First-principles data

Calculations on SrCaNF (space group R3m) with r2SCAN meta-GGA (remark: signs depend on the cell's orientation) yield an ionic Pockels tensor component r13^ion of 3.32 pm/V, an ionic Pockels tensor component r51^ion of -0.92 pm/V, an ionic Pockels tensor component r22^ion of -0.17 pm/V and an ionic Pockels tensor component r33^ion of 0.00 pm/V.

With r2SCAN meta-GGA, we obtain for GePN3 (space group P21) (remark: signs depend on the cell's orientation) an ionic Pockels tensor component r22^ion of 0.71 pm/V, an ionic Pockels tensor component r43^ion of -0.19 pm/V, an ionic Pockels tensor component r12^ion of -0.82 pm/V, an ionic Pockels tensor component r32^ion of 0.06 pm/V, an ionic Pockels tensor component r63^ion of 0.24 pm/V and an ionic Pockels tensor component r61^ion of -0.12 pm/V.

With r2SCAN and r2SCAN+rVV10, we obtain for Ca2MgSb2 (space group No. 36) (remark: signs depend on the cell's orientation) an ionic Pockels tensor component r23^ion of 1.70 pm/V, an ionic Pockels tensor component r33^ion of 1.54 pm/V, an ionic Pockels tensor component r51^ion of -0.29 pm/V, an ionic Pockels tensor component r42^ion of 0.29 pm/V and an ionic Pockels tensor component r13^ion of 1.47 pm/V.

Calculations on YInS3 (space group No. 40) with r2SCAN and r2SCAN+rVV10 (remark: signs depend on the cell's orientation) yield an ionic Pockels tensor component r33^ion of 2.61 pm/V, an ionic Pockels tensor component r23^ion of -2.69 pm/V, an ionic Pockels tensor component r51^ion of -0.22 pm/V, an ionic Pockels tensor component r13^ion of -0.10 pm/V and an ionic Pockels tensor component r42^ion of -0.65 pm/V.

Calculations on Mg4CdS5 (space group P3m1) with r2SCAN meta-GGA (remark: signs depend on the cell's orientation) yield an ionic Pockels tensor component r33^ion of -1.12 pm/V, an ionic Pockels tensor component r22^ion of 0.37 pm/V, an ionic Pockels tensor component r13^ion of 0.10 pm/V and an ionic Pockels tensor component r51^ion of 0.14 pm/V.

With r2SCAN and r2SCAN+rVV10, we obtain for Zn3TeSe2 (space group No. 9) (remark: signs depend on the cell's orientation) an ionic Pockels tensor component r33^ion of 0.22 pm/V, an ionic Pockels tensor component r21^ion of 0.12 pm/V, an ionic Pockels tensor component r62^ion of 0.12 pm/V, an ionic Pockels tensor component r11^ion of -0.15 pm/V, an ionic Pockels tensor component r42^ion of -0.10 pm/V and an ionic Pockels tensor component r23^ion of -0.06 pm/V.

With r2SCAN and r2SCAN+rVV10, we obtain for MgGa2Te4 (space group No. 82) (remark: signs depend on the cell's orientation) an ionic Pockels tensor component r41^ion of -0.50 pm/V, an ionic Pockels tensor component r63^ion of 0.11 pm/V, an ionic Pockels tensor component r13^ion of 0.20 pm/V and an ionic Pockels tensor component r51^ion of 0.10 pm/V.

With r2SCAN and r2SCAN+rVV10, we obtain for Se2S (space group C2) (remark: signs depend on the cell's orientation) an ionic Pockels tensor component r61^ion of -2.41 pm/V, an ionic Pockels tensor component r12^ion of -2.03 pm/V, an ionic Pockels tensor component r22^ion of -0.92 pm/V, an ionic Pockels tensor component r43^ion of -1.24 pm/V, an ionic Pockels tensor component r63^ion of -1.57 pm/V and an ionic Pockels tensor component r32^ion of -0.41 pm/V.

With r2SCAN meta-GGA, we obtain for BaCaTi2N4 (space group No. 99) (remark: signs depend on the cell's orientation) an ionic Pockels tensor component r51^ion of -0.21 pm/V, an ionic Pockels tensor component r13^ion of 0.02 pm/V and an ionic Pockels tensor component r33^ion of 1.96 pm/V.

With r2SCAN meta-GGA, we obtain for MgZrRhAl (space group No. 216) (remark: signs depend on the cell's orientation) an ionic Pockels tensor component r41^ion of -0.66 pm/V.

With r2SCAN and r2SCAN+rVV10, we obtain for WMo2Se2S4 (space group P3m1) (remark: signs depend on the cell's orientation) an ionic Pockels tensor component r33^ion of 0.04 pm/V, an ionic Pockels tensor component r51^ion of -0.04 pm/V, an ionic Pockels tensor component r13^ion of -0.01 pm/V and an ionic Pockels tensor component r22^ion of 0.02 pm/V.

Calculations on Zn2GaPN4 (space group No. 82) with r2SCAN meta-GGA (remark: signs depend on the cell's orientation) yield an ionic Pockels tensor component r41^ion of 0.12 pm/V, an ionic Pockels tensor component r63^ion of 0.13 pm/V, an ionic Pockels tensor component r51^ion of -0.03 pm/V and an ionic Pockels tensor component r13^ion of -0.04 pm/V.